First-principles data

Task: estimate the GGA-PBE result for ThOs₃Al₂ (P6/mmm).
Answer: ρ_calc 13.43 g/cm³, signed distance to the hull of all other phases (positive above) 103 meV atom⁻¹, cohesive energy per atom 6.68 eV atom⁻¹ and D(E_F) 1.40 per eV per atom

Q: What does rev-vdW-DF2 give for RbI3 (Cmcm)?
A: The ρ_calc is 4.18 g/cm³.